Simulation summary

crystal	symmetry	system	functional	remark	isotropic ²⁹Si hyperfine coupling a [MHz]	axial ²⁹Si hyperfine coupling b (A∥ = a + 2b) [MHz]
hafnon (HfSiO4)	-	yttrium dopant on a hafnium site paired with the hydrogen interstitial, charge -1, spin 1/2, about C1 symmetry, nucleus: Si with 4 O at 1.62 to 1.65 Å, 1.87 Å from the atom with the most spin	DD-PBE0 on HSE06 geometries	this charge is never the stable one; the isotropic part lacks core polarization	28.5	-1.69
4H-SiC	-	vanadium dopant on a silicon site paired with the carbon self-interstitial, 4H polytype, charge 0, spin 1/2, on the quasi-cubic site of Si, about Cs symmetry, nucleus: Si with 4 C at 1.86 to 1.90 Å, 2.96 Å from the atom with the most spin, mean of 2 alike	hybrid DFT (HSE06)	the isotropic part lacks core polarization	-31.0	-2.14
alpha-quartz SiO2	P3221	C on Si's site next to interstitial Li, charge 0, spin 1/2, about C1 symmetry, nucleus: Si with 4 O at 1.61 to 1.64 Å, 2.66 Å from the atom with the most spin	DD-PBE0 on HSE06 geometries	the isotropic part lacks core polarization	-10.6	-1.80
diamond cubic Si	Fd-3m	substitutional chlorine atom, charge 0, spin 1/2, about C1 symmetry, nucleus: Si with 4 Si at 2.35 to 2.36 Å, 3.63 Å from the atom with the most spin	PBEsol on HSE06 geometries	may be spin-contaminated; the isotropic part lacks core polarization	-24.4	-2.08
ZrHfO4	Pc	silicon dopant on a hafnium site paired with a tungsten dopant on a hafnium site, polar orthorhombic phase, Hf and Zr in alternate (001) planes, charge +1, spin 1/2, about C1 symmetry, nucleus: Si with 4 O at 1.64 to 1.69 Å, part of the defect, 4.15 Å from the atom with the most spin	PBEsol on HSE06 geometries	the isotropic part lacks core polarization	-0.06	-0.20
zinc-blende SiGe	F-43m	cobalt interstitial, an ordered alloy, charge +1, spin 1, about Td symmetry, nucleus: Si with 4 Ge at 2.40 Å, 4.61 Å from the atom with the most spin, mean of 12 alike	PBEsol on HSE06 geometries	the isotropic part lacks core polarization	-3.55	-0.98
β-Si3N4	P63/m	Pb on Si's site, charge -1, spin 1/2, about Cs symmetry, nucleus: Si with 4 N at 1.70 to 1.73 Å, 5.89 Å from the atom with the most spin, mean of 2 alike	hybrid DFT (HSE06)	this charge is never the stable one; the isotropic part lacks core polarization	-9.48	-0.47
Si2N2O	Cmc21	vanadium (V, which isn't a vacancy) on Si's site, charge -1, spin 1, about C1 symmetry, nucleus: Si with 1 O at 1.63 Å and 3 N at 1.68 to 1.74 Å, 3.06 Å from the atom with the most spin	PBEsol on HSE06 geometries	the isotropic part lacks core polarization	-19.9	-1.06
theta-Al2O3	C2/m	magnesium dopant on an aluminum site paired with a silicon dopant on an aluminum site, charge +1, spin 1/2, on the Al site with 4 O at a mean 1.77 Å and the Al site with 6 O at a mean 1.93 Å, about C1 symmetry, nucleus: Si with 4 O at 1.62 to 1.67 Å, part of the defect, 4.38 Å from the atom with the most spin	PBEsol on HSE06 geometries	HSE06, which gave the structure, may spread the hole too far; the isotropic part lacks core polarization	0.19	-0.14
wurtzite AlN	P63mc	Si on Al's site next to Zn on Al's site, charge +1, spin 1/2, about C1 symmetry, nucleus: Si with 4 N at 1.74 to 1.79 Å, part of the defect, 3.76 Å from the atom with the most spin	PBEsol on HSE06 geometries	the isotropic part lacks core polarization	1.06	-0.17
zircon-type ZrSiO4	-	fluorine dopant on an oxygen site, charge 0, spin 1/2, about Cs symmetry, nucleus: Si with 4 O at 1.62 to 1.63 Å, 3.54 Å from the atom with the most spin	DD-PBE0 on HSE06 geometries	this charge is never the stable one; the isotropic part lacks core polarization	-10.6	-0.71